First-principles data

crystal, space group, system, method, calculated direct band gap [eV], measured
yttrium scandium indium nitride (Y3Sc2In2N7), "R-3m, #166", -, GGA-PBEsol, 1.116, -
strontium magnesium silicide (SrMgSi), "Pnma, #62", -, HSE12, 0.553, -
magnesium aluminum tin oxide (MgAl2SnO6), "R3, #146", +0.5% (0001) biaxial strain, PBE0-1/3, 6.736, -
zinc titanium nitride (ZnTiN2), "I-42d, #122", -, SG4, 2.497, -
sodium thallium sulfide (NaTlS), "P3m1, #156", -, HSE, 2.252, -
SnClI, Pnma, -, HSE, 3.158, -
GeC, "R-3m, #166", -1% (0001) biaxial strain, PBEsol+D3(BJ), 1.965, -
gallium niobium oxide (GaNbO4), "C2/m, #12", -, HSE, 5.423, -
ordered Mg0.75Zn0.25O, "Cmmm, #65", 2 GPa, DD-r2SCANH, 6.998, -
NbVO5, P4/nmm, at 6 GPa, HSE, 3.172, -
Zn2MgS2Se, "I-4m2, #119", -, DD-r2SCANH, 3.695, -
chalcopyrite AlCuSe2, -, "+2% biaxial strain in (100), no Poisson relaxation", ωB97X, 6.568, "unstrained AlCuSe2 (chalcopyrite, I-42d): band gap = 2.67 eV"
ordered Mg0.5Zn0.5S, "P3m1, #156", uniaxial strain ε = +2% along [1-100], RS-DDH, 4.043, -
wurtzite SiGe, P63mc, at 1.5 GPa, GGA-PBEsol, 0.454, -
indium oxide (InO), "I4/mmm, #139", 8 GPa, M06-HF, 8.540, -
Al3Ga4PAs6, "R3m, #160", -, optB86b-vdW, 0.839, -